Relaxed structures from a DFT study of an O vacancy near the interface of Al2SiO5 on GaN(0001)

They can include metastable forms and reference structures, such as a clean host or a free molecule. Learned potentials proposed many of the starting structures, and made any amorphous part.

A periodic cell (Al60Ga150H8N150O151Si30, charge +1, net moment 1 μB), relaxed in HSE06:
549
Lattice="11.037 11.47 0 -11.92 11.47 0 0.5053 -0.5656 23.5528" pbc="T T T"
N 7.235 8.6 0.047
N -8.327 12.392 0.036
N 3.148 12.398 0.034
N -1.64 19.302 0.046
N 0.47 1.668 0.078
N 2.707 3.959 0.101
N -3.396 5.549 0.084
N -1.186 7.843 0.087
N -4.233 8.592 0.077
N -10.48 10.119 0.058
N 0.994 10.138 0.055
N -2.093 10.866 0.104
N 9.384 10.869 0.074
N 0.032 13.137 0.075
N 2.25 15.439 0.071
N -3.852 17.01 0.072
Ga 3.636 7.536 0.546
Ga 8.023 12.199 0.491
Ga -6.534 12.961 0.501
Ga 4.947 12.968 0.495
Ga 7.136 15.198 0.545
Ga 3.187 18.994 0.536
Ga -1.602 6.004 0.638
Ga -4.785 6.808 0.639
Ga -5.627 9.809 0.592
Ga 5.851 9.835 0.565
Ga -8.663 10.553 0.606
Ga 2.818 10.561 0.605
Ga -3.45 12.173 0.558
Ga -4.349 15.208 0.589
Ga -7.405 15.981 0.583
Ga 4.066 15.984 0.573
Ga 0.961 16.767 0.593
Ga -2.052 17.47 0.598
Ga -5.225 18.295 0.63
Ga 0.139 19.787 0.646
Ga -0.792 3.003 0.66
Ga 1.431 5.299 0.651
Ga 0.595 8.33 0.679
Ga -11.808 11.377 0.715
Ga -0.326 11.38 0.737
Ga -9.676 13.66 0.701
Ga 1.813 13.67 0.691
Ga -1.21 14.481 0.678
Ga -2.981 20.548 0.712
Ga -2.532 9.073 0.751
N -3.883 3.739 2.515
N 3.614 7.557 2.542
N -5.631 9.877 2.544
N 5.843 9.88 2.527
N -3.448 12.153 2.516
N 8.026 12.161 2.473
N -6.52 12.916 2.479
N 4.952 12.917 2.476
N -4.327 15.206 2.537
N 4.064 15.966 2.544
N 3.171 19.027 2.529
N -0.794 2.982 2.602
N 1.429 5.293 2.597
N -1.653 6.038 2.589
N -4.757 6.805 2.59
N 0.562 8.332 2.609
N -8.721 10.616 2.561
N 2.754 10.618 2.563
N -11.828 11.376 2.632
N -9.627 13.661 2.622
N 1.849 13.664 2.613
N -1.23 14.451 2.61
N -7.406 15.961 2.551
N 0.974 16.761 2.553
N -2.101 17.501 2.557
N -5.202 18.275 2.584
N 0.115 19.795 2.579
N -2.978 20.566 2.627
N -2.529 9.097 2.661
N -0.347 11.379 2.651
Ga 0.523 1.7 3.247
Ga -2.573 2.467 3.177
Ga 2.753 3.995 3.204
Ga -0.335 4.765 3.23
Ga -3.434 5.52 3.193
Ga -6.536 6.283 3.17
Ga 4.942 6.282 3.18
Ga -4.321 8.586 3.219
Ga 7.151 8.592 3.2
Ga -7.403 9.334 3.181
Ga 4.078 9.338 3.18
Ga -10.481 10.11 3.227
Ga 9.343 10.896 3.214
Ga -5.209 11.655 3.185
Ga 6.27 11.657 3.165
Ga -8.276 12.394 3.201
Ga 3.202 12.397 3.199
Ga -3.009 13.938 3.197
Ga -6.093 14.697 3.183
Ga 5.389 14.698 3.16
Ga 2.303 15.471 3.186
Ga -0.779 16.242 3.217
Ga -3.878 16.997 3.19
Ga 1.436 18.524 3.217
Ga -1.654 19.282 3.217
Ga 1.884 7.059 3.25
Ga -1.203 7.813 3.254
Ga 1.004 10.114 3.252
Ga -2.124 10.892 3.252
Ga 0.091 13.171 3.261
N -2.564 2.464 5.133
N -3.434 5.524 5.15
N -6.532 6.287 5.126
N 4.935 6.279 5.139
N 7.144 8.59 5.15
N 4.063 9.348 5.143
N -7.408 9.35 5.143
N -5.202 11.655 5.138
N 6.267 11.651 5.125
N -6.094 14.7 5.138
N 5.387 14.7 5.12
N 2.296 15.461 5.146
N -3.88 16.992 5.145
N 0.529 1.698 5.189
N 2.74 3.988 5.161
N -0.338 4.758 5.175
N 1.86 7.057 5.195
N -1.215 7.828 5.197
N -4.323 8.593 5.166
N -10.498 10.12 5.173
N 0.982 10.119 5.197
N -2.118 10.891 5.193
N 9.348 10.89 5.158
N -8.288 12.403 5.158
N 3.182 12.402 5.156
N 0.091 13.167 5.202
N -3.002 13.935 5.15
N -0.782 16.23 5.159
N 1.422 18.527 5.159
N -1.664 19.295 5.161
Ga 0.079 -0.088 5.805
Ga 2.301 2.208 5.804
Ga -0.801 2.975 5.792
Ga -3.888 3.737 5.77
Ga 4.499 4.503 5.799
Ga 1.43 5.263 5.814
Ga -1.666 6.034 5.791
Ga -4.774 6.8 5.773
Ga 6.696 6.798 5.765
Ga -7.841 7.56 5.776
Ga 3.637 7.565 5.8
Ga 0.551 8.339 5.844
Ga -2.558 9.098 5.812
Ga 8.912 9.096 5.779
Ga -5.647 9.87 5.788
Ga 5.82 9.866 5.785
Ga -8.731 10.619 5.809
Ga 2.751 10.619 5.821
Ga -0.348 11.383 5.841
Ga -3.444 12.16 5.813
Ga 8.026 12.16 5.788
Ga -6.527 12.924 5.787
Ga 4.944 12.925 5.776
Ga 1.865 13.682 5.81
Ga -1.236 14.45 5.795
Ga -4.332 15.208 5.782
Ga 4.064 15.978 5.766
Ga 0.985 16.741 5.788
Ga -2.11 17.507 5.772
Ga 0.104 19.804 5.798
N -0.798 2.975 7.744
N -3.89 3.738 7.725
N -1.658 6.038 7.736
N -4.779 6.806 7.725
N 6.682 6.794 7.712
N -7.841 7.555 7.716
N 3.63 7.56 7.742
N 8.91 9.09 7.729
N -5.646 9.881 7.738
N 5.807 9.866 7.739
N 8.025 12.163 7.737
N -6.531 12.93 7.732
N 4.926 12.933 7.725
N -1.231 14.452 7.746
N -4.336 15.205 7.739
N 4.054 15.982 7.72
N 0.984 16.748 7.735
N -2.102 17.508 7.713
N 0.108 19.817 7.745
N 2.284 2.197 7.768
N 4.48 4.494 7.761
N 1.429 5.258 7.766
N 0.554 8.355 7.799
N -2.557 9.101 7.766
N -8.743 10.621 7.778
N 2.735 10.619 7.783
N -0.36 11.382 7.802
N 11.094 11.382 7.761
N -3.435 12.161 7.766
N 1.85 13.68 7.779
Ga -3.44 5.537 8.319
Ga 6.249 11.66 8.348
Ga -3.884 17.015 8.3
Ga -1.663 19.297 8.343
Ga 0.507 1.69 8.387
Ga -2.561 2.473 8.374
Ga 2.727 3.97 8.435
Ga -0.34 4.756 8.369
Ga -6.539 6.282 8.391
Ga 4.924 6.278 8.408
Ga 1.88 7.048 8.396
Ga -1.223 7.825 8.379
Ga -4.333 8.588 8.376
Ga 7.136 8.576 8.35
Ga -7.4 9.319 8.37
Ga 4.05 9.325 8.426
Ga -10.533 10.133 8.405
Ga -2.131 10.875 8.434
Ga 9.32 10.869 8.394
Ga -5.212 11.668 8.383
Ga -8.28 12.417 8.381
Ga 3.183 12.397 8.405
Ga 0.073 13.172 8.403
Ga -2.991 13.95 8.378
Ga -6.111 14.707 8.396
Ga 5.369 14.716 8.36
Ga 2.302 15.48 8.383
Ga -0.777 16.238 8.355
Ga 1.438 18.535 8.365
Ga 0.98 10.143 8.474
N -3.422 5.553 10.249
N -3.861 17.039 10.226
N -2.55 2.491 10.343
N -0.329 4.75 10.326
N 1.877 7.034 10.324
N -1.208 7.818 10.322
N -4.351 8.586 10.321
N 7.121 8.561 10.287
N -7.392 9.287 10.306
N -5.209 11.698 10.325
N 6.228 11.684 10.279
N -8.26 12.416 10.34
N -2.975 13.975 10.343
N 5.361 14.733 10.308
N -0.76 16.244 10.311
N 1.447 18.543 10.297
N -1.631 19.291 10.279
N 0.478 1.677 10.355
N 2.695 3.918 10.43
N -6.542 6.264 10.35
N 4.908 6.254 10.359
N 4.037 9.299 10.376
N -10.568 10.168 10.397
N -2.163 10.875 10.414
N 9.263 10.863 10.357
N 3.171 12.398 10.371
N 0.049 13.173 10.376
N -6.109 14.714 10.355
N 2.288 15.487 10.351
N 0.962 10.181 10.482
Ga -8.709 10.582 10.84
Ga -4.327 15.29 10.818
Ga -2.104 17.528 10.842
Ga -3.897 3.798 10.858
Ga -1.663 6.037 10.867
Ga -4.772 6.79 10.9
Ga 6.684 6.78 10.896
Ga 0.561 8.324 10.921
Ga -5.657 9.891 10.926
Ga 5.816 9.866 10.89
Ga 7.961 12.183 10.943
Ga 4.93 12.939 10.937
Ga 1.835 13.691 10.887
Ga 0.993 16.794 10.943
Ga 0.121 19.8 10.916
Ga 2.261 2.089 10.968
Ga -0.791 2.995 10.966
Ga 1.427 5.28 10.968
Ga -2.584 9.041 11.016
Ga 8.886 9.028 10.972
Ga 10.985 11.4 11.027
Ga -3.462 12.197 10.968
Ga -6.522 12.932 11.041
Ga -1.223 14.498 10.98
Ga 4.049 15.984 11.026
Ga 4.476 4.494 11.056
Ga -7.844 7.54 11.074
Ga 3.61 7.524 11.125
Ga 2.795 10.602 11.107
Ga -0.436 11.416 11.077
H -2.525 8.815 12.534
H -2.871 20.22 12.468
O 5.949 10.17 12.633
O -8.34 10.6 12.595
O -3.942 3.856 12.71
O -1.692 5.652 12.715
O -4.616 6.489 12.703
O 0.891 8.218 12.707
O -5.575 10.273 12.686
O -4.244 15.378 12.673
O -2.11 17.211 12.702
O -5.083 17.9 12.685
O 0.503 19.678 12.733
O 4.163 4.306 12.845
O 7.752 12.521 12.808
O -10.015 12.684 12.763
O 4.955 13.308 12.8
O 1.774 13.612 12.756
O 0.78 16.988 12.846
O -0.349 3.125 12.896
O 1.198 5.44 12.868
O 3.532 7.19 12.919
O 3.282 10.582 12.878
O 10.378 11.782 12.87
O -3.457 12.595 12.863
O -6.209 13.181 12.915
O -0.808 14.684 12.89
O 3.72 15.681 12.894
O 3.149 18.633 12.862
O -0.825 11.869 12.964
Al -4.589 13.842 13.371
Al 6.603 13.758 13.406
Al -0.324 4.819 13.48
Al -3.304 5.459 13.514
Al 0.169 13.296 13.53
Al -0.745 16.375 13.452
Al -3.701 16.967 13.515
Al 0.329 1.62 13.605
Si -9.229 11.422 13.599
Al 3.389 13.738 13.615
Al 2.217 6.567 13.83
Al 1.737 18.229 13.762
Al 8.86 11.602 13.873
Al -2.384 11.711 14
Si 6.377 9.968 14.128
O 8.066 10.003 14.053
Si 0.075 20.363 14.14
Si 0.552 8.806 14.15
Si -5.124 10.102 14.175
O -3.443 10.206 14.173
O -10.384 10.41 14.166
Al 6.282 6.963 14.309
Al -5.113 7.11 14.321
Si 4.306 4.583 14.401
O -0.985 8.961 14.444
Si 2.854 10.843 14.389
Si 3.854 16.283 14.416
O 1.365 10.159 14.463
O -1.442 20.175 14.502
O -3.346 7.123 14.647
Al -6.832 12.927 14.609
O 5.88 8.564 14.723
O 2.927 12.421 14.688
O -3.845 18.468 14.652
O 5.574 5.459 14.847
O -5.896 5.64 14.825
O -5.55 8.697 14.803
O -8.328 12.045 14.752
O -2.77 4.543 14.911
Al 8.812 8.577 14.888
Al -2.626 8.705 14.878
O -3.162 15.933 14.882
O 1.137 7.492 15.027
O -5.105 13.858 15.032
O 3.006 5.399 15.097
O 6.019 11.149 15.14
O 6.681 13.869 15.077
O -7.745 14.557 15.128
O 3.671 14.771 15.114
O 2.544 17.052 15.068
O 0.808 19.171 15.076
O 0.844 1.687 15.219
O -5.725 11.277 15.194
O 0.253 13.199 15.214
O -0.715 16.826 15.218
O -0.274 5.216 15.253
O 9.249 12.281 15.378
O -2.39 12.399 15.567
O 3.569 10.341 15.84
Si -1.705 4.761 16.02
Si -2.121 16.304 15.995
Al 0.125 6.745 16.425
Al -0.278 18.32 16.396
Al 1.073 0.658 16.535
O 8.668 9.202 16.453
O -2.65 9.339 16.459
Al 5.191 11.126 16.647
Al 0.689 12.335 16.579
Si 6.267 13.921 16.577
Si -5.307 14.006 16.608
O -0.112 21.936 16.616
O -6.694 13.076 16.736
Al 3.213 13.928 16.735
O -1.355 3.351 16.792
O 4.89 13.02 16.826
Al -8.486 13.965 16.78
O -1.729 14.928 16.811
O 1.854 3.517 16.949
O 0.822 10.623 16.886
O 1.422 15.02 16.896
Al 2.419 16.587 16.936
O -2.219 17.651 16.919
Al 2.862 5.113 16.953
O -1.724 6.118 16.954
Al -5.752 11.4 16.978
Al 9.072 12.804 16.972
Al -2.402 12.965 17.177
O 6.219 15.368 17.232
O 2.292 12.503 17.329
O -5.195 15.395 17.303
O 1.512 6.197 17.394
O -0.238 8.166 17.377
Al 2.698 10.684 17.398
O -9.269 12.412 17.365
O 1.086 17.69 17.355
O -4.397 12.856 17.452
O 7.364 13.073 17.52
Al 0.265 3.191 17.6
Al -0.114 14.762 17.621
O -0.609 19.553 17.583
O 4.066 3.92 17.738
O 3.919 6.631 17.685
O 3.62 15.41 17.728
O 3.478 18.15 17.687
O -0.168 1.38 17.822
O -4.707 6.808 17.76
O 6.732 6.768 17.754
O -4.733 10.124 17.834
O 6.568 10.142 17.767
Si -3.119 9.712 17.894
Si 8.173 9.696 17.85
O -0.53 12.91 17.884
Si -0.002 20.976 17.879
Si 0.451 9.446 17.955
O -9.372 9.254 18.135
Al -2.984 6.714 18.239
O 2.076 9.085 18.19
O 4.252 10.837 18.212
O -6.974 10.907 18.193
O 8.959 11.179 18.23
Al -3.456 18.211 18.221
O -2.484 11.263 18.305
Al 2.434 7.348 18.448
Al 1.953 18.909 18.392
Si -6.122 6.912 18.512
Si 5.343 6.923 18.529
Al -8.71 11.059 18.486
Al -6.335 15.589 18.641
Al 5.162 15.565 18.594
O -2.885 8.421 18.831
O 8.454 8.438 18.844
O -0.126 4.068 19.047
O -2.764 13.968 19.009
O -0.553 15.543 19.112
Al 5.471 10.078 19.216
O -0.199 10.211 19.186
Al 10.354 11.651 19.222
O -3.058 16.727 19.199
O -0.516 21.783 19.165
O -2.589 5.289 19.258
O -6.44 8.325 19.258
O 4.982 8.327 19.259
Al -5.873 10.003 19.266
Al -1.061 11.679 19.265
O -2.285 2.533 19.449
Al -4.358 13.188 19.436
Al 7.124 13.199 19.387
Si -2.135 15.48 19.511
O 4.967 17.072 19.538
Si -1.646 4.064 19.615
O 5.373 5.614 19.565
O -5.717 14.263 19.624
O 5.781 14.29 19.637
O 2.08 6.961 20.042
O -4.756 11.551 20.049
O 6.667 11.555 19.979
O 1.648 18.474 20.005
O -0.769 0.91 20.889
O -1.224 12.409 20.916
O -6.079 9.998 21.101
O 5.351 10.031 21.08
O -1.812 15.164 21.141
O -1.275 3.809 21.247
O 1.441 2.571 21.34
O 2.342 4.728 21.329
O -2.075 7.255 21.337
O 1.279 11.093 21.312
O 7.245 13.464 21.339
O -4.139 13.569 21.265
O 0.997 14.038 21.296
O 1.884 16.208 21.263
O -2.542 18.768 21.297
O -5.115 7.491 21.37
O 6.337 7.51 21.36
O -8.537 9.055 21.376
O 2.918 9.053 21.375
O -3.411 9.801 21.371
O 8.036 9.848 21.354
O -10.186 11.086 21.379
O -7.281 14.129 21.414
O 4.182 14.117 21.404
O -0.181 17.478 21.419
Si 1.982 17.839 21.445
Al -2.015 2.153 21.515
Al -5.806 5.873 21.507
Al 5.647 5.897 21.531
O 0.345 6.04 21.505
Si 2.396 6.362 21.503
O 4.034 6.699 21.519
O 0.224 8.649 21.471
Si -4.68 10.755 21.536
Si 6.758 10.8 21.485
Si -5.653 14.44 21.524
Si 5.817 14.414 21.506
Al 0.018 15.692 21.503
O -5.228 15.981 21.479
O 6.266 15.958 21.498
O 3.616 18.155 21.483
O -0.196 20.098 21.455
Al 0.498 4.23 21.631
Al -6.865 8.435 21.573
Al 4.599 8.453 21.553
Al -3.53 8.091 21.744
Al 7.923 8.135 21.7
Al -2.427 13.582 21.689
Al 0.835 0.997 21.773
Al 3.069 3.211 21.81
Si -9.957 9.576 21.841
Si 1.511 9.592 21.836
Al 0.417 12.476 21.783
Al 2.621 14.698 21.778
Si -1.051 18.771 21.839
Si -0.589 7.308 21.889
H -2.927 5.005 22.619
H -1.592 10.22 22.641
H 9.894 10.23 22.61
H -7.886 11.821 22.571
H 3.604 11.828 22.568
H -3.408 16.453 22.607
N -4.716 11.127 23.274
N 6.74 11.131 23.254
N 1.868 17.99 23.336
N -2.001 1.938 23.42
N 2.319 6.524 23.39
N -5.576 14.151 23.395
N 5.878 14.162 23.411
N 0.221 4.174 23.544
N -6.006 5.715 23.528
N 5.474 5.713 23.536
N -6.845 8.736 23.514
N 4.627 8.744 23.509
N -2.448 13.389 23.516
N -0.251 15.628 23.464
